When HfVSi4 (Amm2) is calculated with PBE, the length of lattice vector a is 3.605 Å, the lattice parameter b is 3.567 Å, the lattice parameter c is 13.80 Å, the calculated density is 6.399 g/cm3, the mean nearest-neighbour distance is 2.521 Å and the shortest bond length from V to its first coordination sphere is 2.580 Å. We ran r2SCAN on NaMg4LaAs4 (P2/m) and found that its electron band mass is 0.42 m_0. We ran PBEsol on antiperovskite Ca₃NBi (Pm3̄m, cubic) and found that its electron band mass is 0.12 m_0. When an ultrathin sheet of ordered GaSe₀.₅S₀.₅ (biaxial in-plane strain ε = +1.5%) is calculated with HSE06@PBE (remark: doubtful), the CBM depth below vacuum is 3.51 eV.